DFT results

VZnAlGa (space group I-4m2), 3 + 3 superlattice
functional: PBEsol
average volume per atom: 14.0 Å3/atom

Ni6SnSb (space group Fm-3m), 1 + 1 superlattice
functional: r²SCAN
average volume per atom: 12.6 Å3/atom

AlScCu$_{2}$O$_{4}$ (space group R$\bar{3}$m, No. 166), superlattice, 1/1 stacking
functional: LDA
average volume per atom: 10.9 Å3/atom

KSbSTe (space group P2$_{1}$/m, No. 11)
functional: MACE-MPA-0 (machine-learned potential)
average volume per atom: 32.1 Å3/atom

ordered Cs$_{0.5}$K$_{0.5}$TlPb (space group P4mm, No. 99)
functional: PBEsol
average volume per atom: 38.3 Å3/atom

In$_{3}$Au$_{2}$ (space group P$\bar{3}$m1, No. 164)
functional: r²SCAN
average volume per atom: 23.3 Å3/atom

Ga$_{2}$InAuLa (space group Imm2, No. 44)
functional: r²SCAN
average volume per atom: 22.1 Å3/atom

SrNiPdGaSi (space group Pma2), 2 + 2 superlattice
functional: HSE06
average volume per atom: 18.1 Å3/atom